GaB3N2Sb2 in Pmm2, No. 25 by rVV10 -> density of states within about 0.2 eV of the Fermi level 0.117 states/eV per atom
Al3B5C in Amm2, No. 38, cell parameters taken from Mg3B5C by GGA-PBE -> density of states within about 0.2 eV of the Fermi level 0.179 states/eV per atom
GaAlBi2 in P3m1, No. 156 by GGA-PBEsol -> density of states within about 0.2 eV of the Fermi level 0.041 states/eV per atom
Ge2SiC in P3m1, No. 156 by LAK -> density of states within about 0.2 eV of the Fermi level 0.217 states/eV per atom
NbWS2Se2 in P3m1, No. 156, -0.8% (0001) biaxial strain by PBE+D3(BJ) -> density of states within about 0.2 eV of the Fermi level 0.457 states/eV per atom, energy relative to the unstrained cell 2.018 meV/atom, mean in-plane stress, positive in tension -1.960 GPa
PdCo2 in C2/c, No. 15 by GGA-PBE -> density of states within about 0.2 eV of the Fermi level 0.945 states/eV per atom, spin polarisation near the Fermi level -72.15 %, largest spin moment on one atom 1.833 μB
TiW2HfSi4 in Pmm2, No. 25, +2.4% (001) biaxial strain by DFT-LDA -> density of states within about 0.2 eV of the Fermi level 0.429 states/eV per atom, energy relative to the unstrained cell 18.31 meV/atom, mean in-plane stress, positive in tension 7.665 GPa
Na6CSe in Pmmm, No. 47 by WC -> density of states within about 0.2 eV of the Fermi level 0.294 states/eV per atom